Computed values

At the an optimally tuned hybrid level, B1 O4 V1 (space group I-4) shows a calculated E_gap of 5.42 eV.

According to HSE, Lu2TeS2 (space group R-3m) has a calculated E_gap of 2.46 eV.

According to HSE, Mo2Se3S (space group P3m1) has a calculated E_gap of 1.21 eV.

According to HSE, Na3 Sb1 Te4 (space group I-43m) has a calculated E_gap of 0.41 eV.